First-principles data

## CsRb2KH4 (space group P4/mmm), -4.5% biaxial strain in the (001) plane
N12 results
remark: without LO-TO splitting
top optical phonon: 793 cm⁻¹

## tetragonal LaRhAl₅ (space group P4/mmm, no. 123)
DFT-r2SCAN results
energy of formation: -0.6 eV per atom

## monoclinic Fr₂TlInI₃Br (space group Pm, no. 6)
DFT-PBEsol results
mean electron mass: 0.40 electron masses

## rhombohedral LiAgPb₂Br₆ (space group R3, no. 146)
DFT-PBEsol results
static permittivity: 17